Computed values

1. an isolated pair of neutral Ni and W atoms, lowest electronic state found, relative to the separate atoms: scalar-relativistic Hartree-Fock (remark: not checked against measurements) two-body interaction energy at 0.35 Å separation 7394.8 eV, two-body interaction energy at 0.4 Å separation 4975.2 eV, two-body interaction energy at 0.45 Å separation 3466.4 eV, two-body interaction energy at 0.5 Å separation 2482.8 eV, two-body interaction energy at 0.6 Å separation 1330.1 eV, two-body interaction energy at 0.7 Å separation 718.7 eV
2. BaTiO3 (space group P4mm), tetragonal perovskite structure, in shear on (010) along [001], other stresses relaxed: PBEsol (remark: the same calculation in r2SCAN missed its lab check; in r2SCAN the structure is unstable, or nearly so, even before it's strained; earlier instabilities weren't tested) τ_ideal (true shear stress, first peak) 10.4 GPa
3. Cu_i in amorphous MgSiO3, EF − E_VBM = Eg/2: r2SCAN+rVV10 on r2SCAN geometries (remark: not checked against measurements; a learned potential made the glass) stable charge state q 1 e
4. tellurium at the Σ9 (221)[1-10] symmetric tilt grain boundary in fcc copper, solute concentration at the boundary of 1 atom/0.77 nm²: RPBE (remark: only its sign in r2SCAN was checked against measurements) Rice-Wang strengthening energy per solute atom (positive = strengthening, negative = embrittling), solute left at its as-cleaved site -2.09 eV
5. CH3CHCH2* dissociation to CH2CHCH2* + H* on CH3C/Rh(111) with 4.0 CH3C species/nm², supercell area of 1.01 nm²: RPBE//rev-vdW-DF2 (remark: not checked against measurements) reaction energy for separately adsorbed reactants and products -0.28 eV
6. amorphous In-Zn-O with In:Zn = 1:1, O atom (neighbours In at 2.06 Å (which has 5 O), In at 2.14 Å (5 O), In at 2.19 Å (6 O); 3.16 Å from the defect) at an O vacancy (charge 0; the missing O was bonded to 3 In and 1 Zn; nearest metals In at 2.0 Å, In at 2.4 Å, Zn at 2.6 Å, In at 2.8 Å and Zn at 3.4 Å): HSE06 ΔSCF on r2SCAN geometries (remark: not checked against measurements; a learned potential made the glass) O 1s binding energy relative to the average for oxygen in the defect-free film -0.45 eV
7. rock salt Al0.83Sc0.17N with compensating vacancies on 4.17% of the cation sites and compensating vacancies on 4.17% of the N sites, σ = 0, single SQS configuration, Al38Sc8N46: HSE06 on r2SCAN+rVV10 geometries (remark: this method missed its lab check) calculated electronic band gap (counting any defect levels) 2.55 eV
8. hydrogen-passivated silicon (111) surface, reaction Si2H6(g) + H* → Si2H5* + H2(g) (exchange with a surface group; the molecule's Si atom gives one of its own H atoms to the leaving group, and takes the surface's) at a surface Si atom, cell area 1.15 nm²: transition-state theory on HSE06-D3(BJ)//r2SCAN+rVV10 with a ωB97M-V cluster correction (remark: not checked against measurements) log10 of the reaction rate per free site (s⁻¹) from the gas phase at 1 Torr and 400 °C -10.1, log10 of the reaction rate per free site (s⁻¹) from the gas phase at 1 Torr and 600 °C -6.7, log10 of the reaction rate per free site (s⁻¹) from the gas phase at 1 Torr and 800 °C -4.4, log10 of the reaction rate per free site (s⁻¹) from the gas phase at 1 Torr and 1000 °C -2.9, common logarithm of the rate coefficient in s⁻¹ for reaction from the adsorbed state at T = 400 °C -2.5, common logarithm of the rate coefficient in s⁻¹ for reaction from the adsorbed state at T = 600 °C 1.3